According to r2SCAN-L, Ga3Al3NAs5 (Pm) has a DOS near E<sub>F</sub> (about ±0.4 eV) of 0.025 states/eV per atom. According to r²SCAN, the neutral v<sub>C</sub> defect (next to 5 Ti and 1 V) in Ti<sub>2</sub>VC<sub>2</sub> (C2/m, #12) (30-atom cell) (remark: doubtful: the average over energy may be far from the value at the Fermi level itself, and can even change the other way) has a DOS near E<sub>F</sub> (about ±0.4 eV) of 0.586 states/eV per atom. According to r²SCAN, the neutral V<sub>Si</sub> defect (site 1 of 3) in La<sub>2</sub>Pt<sub>3</sub>AgSi<sub>4</sub> (P-4m2, #115) (40-atom cell) has a DOS near E<sub>F</sub> (about ±0.4 eV) of 0.442 states/eV per atom. According to PBEsol, the Br<sub>N</sub> defect in Co<sub>3</sub>N (P6<sub>3</sub>22, #182) (1 in 6) has a DOS near E<sub>F</sub> (about ±0.4 eV) of 1.282 states/eV per atom, a spin polarization ratio near the Fermi energy of -47.29 %, a net μ<sub>spin</sub> per cell of 16.94 μB and a largest local spin magnetic moment μ<sub>spin</sub> of 1.045 μB. At the GFN1-xTB (tight binding) level, Ge<sub>6</sub>C (C2/m, #12) shows a DOS near E<sub>F</sub> (about ±0.4 eV) of 0.075 states/eV per atom. At the OFR2 level, the neutral V<sub>Al</sub> defect (site 2 of 3) in CoPtNi<sub>3</sub>Al<sub>3</sub> (Pm, #6) (24-atom cell) shows a DOS near E<sub>F</sub> (about ±0.4 eV) of 0.736 states/eV per atom. At the r2SCAN+SOC level, BaAg<sub>4</sub>As<sub>2</sub> (P4<sub>2</sub>/mnm, #136) shows a DOS near E<sub>F</sub> (about ±0.4 eV) of 0.208 states/eV per atom. According to HSE06, the Au<sub>Ru</sub> defect (next to 3 Pt and 9 Ru) in Ru<sub>5</sub>Pt (P-62m, #189) (1 in 30) has a DOS near E<sub>F</sub> (about ±0.4 eV) of 0.714 states/eV per atom. At the PBEsol level, ScPt<sub>4</sub>Au (F-43m, #216) shows a DOS near E<sub>F</sub> (about ±0.4 eV) of 0.573 states/eV per atom, a Voigt–Reuss–Hill shear modulus of 83.02 GPa, a Young's modulus E in the Hill approximation of 220.3 GPa, an elastic stiffness coefficient c<sub>11</sub> of 296.0 GPa, an elastic stiffness coefficient c<sub>12</sub> of 170.1 GPa and an elastic stiffness coefficient c<sub>44</sub> of 99.93 GPa. According to SG4, Sr3Ir2Ga4 (C2/m) has a DOS near E<sub>F</sub> (about ±0.4 eV) of 0.606 states/eV per atom. At the vdW-DF-cx level, Li substituting for Au (12-fold site) in MgAu5Bi (P4/mmm) (1 in 20) shows a DOS near E<sub>F</sub> (about ±0.4 eV) of 0.349 states/eV per atom. At the r2SCAN+SOC level, a neutral N vacancy (next to 5 Mo and 1 Ti) in Ti5Mo3N4 (Pmm2) (24-atom cell) shows a DOS near E<sub>F</sub> (about ±0.4 eV) of 0.607 states/eV per atom.